Formula & Space group & System & Method & Net spin on the atom (in its Voronoi cell) [electrons] \\
\hline
diamond cubic silicon & Fd$\bar{3}$m, no. 227 & v$_{Si}$-As$_{Si}$ complex, charge 0, spin 1/2, about Cs symmetry, nucleus: Si with 4 Si at 2.34 to 2.38 Å, 5.91 Å from the atom with the most spin, mean of 2 alike & PBEsol on HSE06 geometries & 0.024 \\